Computed values

Fe3Pd [Pmmn] was studied in r²SCAN, where its net moment equals 2.32 μB per atom.
the strontium copper platinum oxide Sr₃CuPtO₆ [C2/c, No. 15] was studied in DFT-LDA, where its net moment equals 0.00 μB per atom.
Within r²SCAN, the calcium vanadium oxide CaV₂O₅ [Pmmn, No. 59] (remark: not the ground state) is found to have a net moment of 0.25 μB per atom.
Dy2BiO2 [I4/mmm] (at 10 GPa) was studied in EV93, where its net moment equals 1.97 μB per atom.
Within r²SCAN, GaAlCu₂Co₂Ru₂ [P4mm, No. 99] is found to have a net moment of 0.55 μB per atom.
the palladium chromium telluride PdCr₂Te₄ [C2/m, No. 12] was studied in rMS-RPBEl (remark: not the ground state), where its net moment equals 0.83 μB per atom.
Within vdW-DF2, NbFeLaBaO₆ [I4̄, No. 82] is found to have a net moment of 0.40 μB per atom.
Mn₄Ni₅ intermetallic [I4/mmm, No. 139] (+3% (001) biaxial strain) was studied in GGA-PBEsol (remark: not the ground state), where its net moment equals 1.61 μB per atom.